Calculated properties

[r2SCAN with semicore states] InGaZnO4 in the amorphous state, Ga atom (bonded to 4 O at 1.81 to 1.90 Å) (the higher in coupling of 2 such), defect-free, quenched sample 5 (remark: such values missed their lab check; a learned potential made the glass): ⁷¹Ga C_Q = 19.0 MHz